Calculated properties

With MACE-MPA-0 (machine-learned potential), we obtain for tetragonal AlNbO6Sr2 (I4/m) a ΔEf of -3.1 eV/atom. Calculations on rhombohedral Al3Hf2W (R-3m) with DFT-r2SCAN yield an out-of-plane (c-axis) ρλ product of 9.957 10⁻¹⁶ Ω m². With DFT-PBEsol, we obtain for orthorhombic TaW (Cmmm) a resistivity ρ at 300 K of 6 μΩ·cm. Calculations on MgHf3As4 (Pm-3m) with HISS yield a ν (Hill average) of 0.243, a vL (polycrystal) of 4.987 km s⁻¹, a vt (polycrystal) of 2.907 km s⁻¹ and a Debye temperature derived from elastic moduli of 355.3 K. Calculations on CaSe2 (C2/c) with DFT-HSE06 yield an average Ca-site bond length (8 nearest neighbors) of 3.069 angstrom. Calculations on BaSr3Pd4Ag2 (C2) with vdW-DF-cx (remark: doubtful: it includes the strain energy of another functional's geometry) yield a ΔEf of -0.5 eV/atom. With DFT-PBEsol, we obtain for BaO (P63/mmc) (at 2 GPa) a lowest optical-branch frequency at the BZ center (negative for an imaginary mode) of 73.52 cm^-1. Calculations on orthorhombic O3PtSr (Imma) with DFT-r2SCAN yield an atomic volume of 13 Å³/atom. With DFT-r2SCAN, we obtain for orthorhombic AlNb5 (Cmmm) an electronic density of states near the Fermi level (within about 0.2 eV) of 0.855 states/eV per atom, a polarization-averaged intraband plasma energy of 4.693 eV and a product of resistivity and electron mean free path, averaged over directions of 9.799 10⁻¹⁶ Ω m². Calculations on cubic LuNa3O3 (Pm-3m) with DFT-r2SCAN yield a harmonic mean of the directional hole effective masses of 0.726 m₀. Calculations on orthorhombic BGa2Sb3 (Imm2) with DFT-HSE06 yield a calculated band gap of 0.6 eV. With DFT-r2SCAN, we obtain for GaBr2I (P63/mmc) a calculated Eg^dir of 1.461 eV. With rVV10, we obtain for AgGaSSe (R3m) a ΔEf of -0.1 eV/atom. With RPA@r2SCAN, we obtain for orthorhombic GeO4Si (Cmmm) a ΔEf of -2.4 eV/atom. With r2SCAN+D3(BJ), we obtain for trigonal Mo3S6Se2Sn (P3m1) (remark: without LO-TO splitting) a highest-frequency Γ mode without LO–TO splitting of 448 cm^-1. Calculations on hexagonal B2STa3 (P63/mmc) with DFT-PBEsol yield an atomic volume of 13 Å³/atom. Calculations on MgCd3Se4 (P3m1) with DFT-HSE06 yield an atomic volume of 28 Å³/atom. With DFT-PBEsol, we obtain for rhombohedral Bi2O6PbSn (R-3) a K0 of 70 GPa. With MS-B86bl, we obtain for HfGe3Zr4N2 (Fmmm) a ΔEf of -0.3 eV/atom. Calculations on hexagonal Ge2RhZn3Zr3 (P-62m) with PET-MAD-S 1.6 (machine-learned potential) yield a lowest optical-branch frequency at the BZ center (negative for an imaginary mode) of 114.4 cm^-1. With DFT-HSE06, we obtain for tetragonal MnSbTi (P4/nmm) (remark: without LO-TO splitting) a highest-frequency Γ mode without LO–TO splitting of 340 cm^-1. Calculations on HfMo3 (P4/mmm) with LDA (VWN) yield an electronic density of states near the Fermi level (within about 0.2 eV) of 0.735 states/eV per atom and an average vF of 6.134 10⁵ m/s. With PET-MAD-S 1.6 (machine-learned potential), we obtain for trigonal In3Sb2 (P-3m1) a ΔEf of 0.0 eV/atom. With vdW-DF3-opt1, we obtain for tetragonal Cd2GeN4Si (I-4) an average electron effective mass of 0.20 m₀.